* pristine TiN(100), ordered monolayer of the thiol C8H18S (R-SH → RS* + ½ H2, R = octyl), areal density 3.2 nm⁻², 2-molecule supercell: r2SCAN+rVV10 on rev-vdW-DF2 geometries (remark: not checked against measurements) SAM formation energy per molecule vs the unfunctionalized surface and gas-phase precursor (negative if exothermic) -1.86 eV, work function of the bare surface 2.79 eV
* hexagonal germania, H interstitial defect (Hᵢ), charge +1, atom: Ge with 4 O at 1.72 to 1.90 Å, 2.4 Å from the defect: r2SCAN ΔSCF (remark: such values missed their lab check) binding-energy shift of the Ge 2p photoemission peak from its position in the defect-free material 1.31 eV, initial-state contribution to the Ge 2p core-level shift relative to the perfect crystal 1.32 eV, core-hole screening component of the germanium 2p XPS chemical shift vs. the defect-free crystal -0.01 eV
* SiO2 on Si0.75Ge0.25(110) strained to Si, model's only Si atom bonded to three O and one H in the amorphous SiO2 in a stack: PBEsol on HSE06 geometries (remark: atoms' shifts narrowly missed their lab check; one small model of the interface; the frozen core made Si's shifts 12% too large in test molecules; includes this model's interface dipole) initial-state Si 2p binding-energy shift (relative to the mean line inside the Si0.75Ge0.25) 0.61 eV
* HexSH adsorbed on amorphous HfO2 with 6.7 OH per nm², coverage 0.84 per nm², intact: RPBE-D3//r2SCAN+rVV10 (remark: not checked against measurements; one small patch, and a learned potential made the glass) binding energy to the surface (negative if bound) -1.20 eV
* Σ43 (335)[1-10] symmetric tilt grain boundary in CsCl-type NiAl: LAK + Landauer transport (remark: the same calculation in r2SCAN missed its lab check on pure metals' clean boundaries; a lower structure may exist; may depend on the cell's size) specific resistance 0.534 fΩ m², mean electron reflection probability 36.1 %, area-normalised Landauer conductance, G/A 0.6762 ×10¹⁵ S/m²
* cubic YPd₃S₄ in Pm3̄n, cell and coordinates from the r²SCAN meta-GGA: hybrid DFT (HSE06) ⟨vF⟩ 4.20 ×10⁵ m/s
* amorphous indium gallium zinc oxide (In:Ga:Zn = 1:4:1 in atomic ratio) with interstitial hydrogen, mean over 6 sites with 1 Ga and 1 Zn nearby: hybrid DFT (HSE06) (remark: a learned potential made the glass; not checked against measurements; in r2SCAN it would probably ionise first at some sites; a larger cell would probably lower r2SCAN's barrier at some sites) lowest saddle-point energy relative to the metal-bound H state for a single hop to a hydroxyl, q = -1 1.43 eV
* dissociation of adsorbed NH₃ into adsorbed NH₂ and H on C-precovered Mo(321) (9.0 C atoms per nm²), slab cell with a surface area of 1.11 nm²: harmonic transition-state theory on r2SCAN+rVV10//rev-vdW-DF2 (remark: the same calculation in rev-vdW-DF2 missed its lab check on clean surfaces' barriers; the surface itself rearranges; the search may have missed a lower arrangement of the layer; may include a further rebuilding of the surface) log10(kf/s⁻¹) at 200 °C 3.4, log10(kf/s⁻¹) at 300 °C 4.9, log10(kf/s⁻¹) at 400 °C 6.0
* Ti adatom on freestanding pristine 1H-MoS₂ monolayer, biaxially stretched by 4%, adsorption site, 81-atom periodic sheet: HSE06+rVV10 on r2SCAN+rVV10 geometries (remark: the spin state depends on the k-mesh) E_HOMO vs. vacuum level on the side with the atom -4.58 eV, ε_LUMO relative to E_vac on the atom's side -4.08 eV
* gaseous Y(iPr-fmd), name: (N,N'-diisopropylformamidinato)yttrium: binary-encounter-Bethe (BEB) theory on Hartree-Fock orbitals with an ωB97M-V threshold (remark: not checked against measurements; Hartree-Fock's electronic state may differ from DFT's) kiz (Maxwellian, Te = 2 eV) 7.7e-15 m³/s, kiz (Maxwellian, Te = 3 eV) 2.5e-14 m³/s, kiz (Maxwellian, Te = 5 eV) 7.8e-14 m³/s, kiz (Maxwellian, Te = 10 eV) 2.5e-13 m³/s
* CH₃CH₂CH₂CH adsorbed on the Si-terminated HfSi(210) surface (b < c < a): rev-vdW-DF2 (remark: this method missed its lab check) reaction energy of formation from gaseous CH₄ and gaseous H₂ 2.06 eV
* amorphous Ga-Zn mixed oxide with a molar Ga-to-Zn ratio of 1:5, O vacancy (charge +1; the missing O was bonded to 1 Ga and 2 Zn; nearest metals Zn at 1.5 Å, Zn at 1.8 Å, Ga at 2.9 Å, Zn at 3.0 Å and Zn at 3.5 Å): DFT (r2SCAN) (remark: not checked against measurements; a learned potential made the glass; it may ionize in a larger cell; this form is never the stable one in HSE06) standard deviation of the complete electron paramagnetic resonance line shape from hyperfine coupling to indium, gallium and hydrogen nuclei 7.9 mT, residual In, Ga and H hyperfine-induced ESR width without the dominant nucleus (SD of the full spectrum about its centre) 3.2 mT, spin-density participation ratio normalised to a cell of about 150 atoms 0.056
* an adlayer of NH2 on Ni-terminated δ-Ni2Si(100) (axes b < a < c), 1.05 nm² cell: optB88-vdW//rev-vdW-DF2 (remark: not checked against measurements; the surface itself rearranges; at best metastable in rev-vdW-DF2; a forced packing, past saturation) ΔEf per adsorbate at 15.3 nm^-2 vs. NH₃(g) and H₂(g), mean 0.36 eV
* glassy ZrO₂, one N2 molecule, lowest-energy solute site in one amorphous cell, centred 2.19 Å from the nearest atom of the solute-free host, minimum solute–host separation r(N–O) = 2.28 Å: r2SCAN on r2SCAN+rVV10 geometries (remark: not checked against measurements; a learned potential made the glass; for the intact gas, which may also react with the glass) insertion energy (from the gas phase, negative when bound) 1.56 eV
* the gas-phase dissociative ionization e⁻ + InH2(tBu) → InH2 + tBu⁺ + 2 e⁻: ωB97M-V//ωB97X-D3(BJ) (remark: not checked against measurements) 0 K thermochemical threshold energy 8.82 eV
* NbSi2 in P6222, randomly placed Si vacancies, 5.8 per 100 lattice sites, or 9% of the Si sites: DFT-PBEsol smallest nearest-neighbour separation between niobium atoms 3.02 angstrom, minimum Nb–Si nearest-neighbor distance 2.55 angstrom, smallest nearest-neighbour separation between silicon atoms 2.46 angstrom
* gaseous Hf(NMe2)(OH), name: (dimethylamido)(hydroxo)hafnium: ωB97M-V//ωB97X-D3(BJ) E(cation//cation) − E(cation//neutral) -0.32 eV
* an O vacancy near the interface of amorphous HfO2 on amorphous In3GaZn2O8, 3.9 Å into the amorphous In3GaZn2O8 from interface 2, at a site bonded to 4 In, Fermi level at the VBM of amorphous In3GaZn2O8, against O2 molecules: DFT (r2SCAN) (remark: one site in one model; the defect moves or rebonds away from this site; not converged with the cell's size; a lower structure may be missing; not checked against measurements) E_form(q = +2) -0.24 eV
* gaseous IrCl2, name: iridium dichloride: ωB97X-D3(BJ) harmonic vibrational wavenumber (mode 1 of 4, in increasing order) 73 1/cm, harmonic vibrational wavenumber (mode 2 of 4, in increasing order) 74 1/cm, harmonic vibrational wavenumber (mode 3 of 4, in increasing order) 407 1/cm, harmonic vibrational wavenumber (mode 4 of 4, in increasing order) 429 1/cm
* the gas-phase reaction Pt(EtCp)Me3 → PtMe3 + EtCp: PBE0-D3(BJ) (remark: not checked against measurements) ΔH_diss(298 K) of the bond 293.9 kJ mol⁻¹, reaction entropy at 298 K and 1 bar 225 J/(mol K)
* pristine Mo(110) compared to a-SiO₂ with a surface OH density of 4.1 per nm², initial uptake of bis(tert-butylimido)bis(dimethylamido)molybdenum after the inhibitor bis(dimethylamino)dimethylsilane (100 Pa; a layer with a one-molecule gap in each cell wherever it stays), precursor pressure of 10 Pa: transition-state theory on rev-vdW-DF2//r2SCAN+rVV10 (no better than guessing on published processes) (remark: this method missed its lab check on sticking probabilities; first steps on ideal surfaces, not a film's selectivity; one patch of a glass that a learned potential made; the limits are for a further step that takes 1 s or no time; the slab has a lower form; this approach missed its lab check on selectivity; uptake on Mo(110) is rough; uptake on SiO2 is rough) minimum log10 ratio of the uptake rate on Mo(110) to that on SiO₂ at 150 °C 5.1, minimum log10 ratio of the uptake rate on Mo(110) to that on SiO₂ at 250 °C 1.9, upper estimate of log10 of the uptake rate on Mo(110) relative to SiO₂ at 150 °C 9.0, upper estimate of log10 of the uptake rate on Mo(110) relative to SiO₂ at 250 °C 8.6
* low quartz (silicon dioxide), B–H defect pair (B(Si)–Hᵢ), ground-state configuration in each charge state: HSEsol (remark: not checked against measurements) lowest principal value of the force dipole tensor at defect charge q = 0 (positive when it dilates the crystal) -3.3 eV, P2 (q = 0), elastic dipole tensor eigenvalue with P1 ≤ P2 ≤ P3 (positive for expansion) -2.8 eV, largest eigenvalue of the defect force-dipole tensor at charge 0 (positive when the defect expands the lattice) 2.7 eV
* an O vacancy in amorphous InGaZnO4 (cooled at 3 K/ps), 168-atom sample no. 8: HISS (remark: a learned potential made the glass; not checked against measurements; corrected for the glass's own relaxation) EC − ε(+2/0) with each charge state at its lowest-energy site 0.08 eV
* the gas-phase ligand exchange Cu(Me-amd) + Si2H6 → CuH + CH3NC(CH3)N(CH3)SiH2SiH3, Me-amd: N,N'-dimethylacetamidinate: transition-state theory with Eckart tunneling on ωB97M-V//ωB97X-D3(BJ) (remark: not checked against measurements; overstated, as the saddle lies below the reactants; the pair may be trapped as a complex) log10 of the per-collision reaction probability at 100 °C in the high-pressure limit -0.1, log10 of the per-collision reaction probability at 200 °C in the high-pressure limit -0.5, log10 of the per-collision reaction probability at 300 °C in the high-pressure limit -1.3, log10 of the per-collision reaction probability at 400 °C in the high-pressure limit -2.1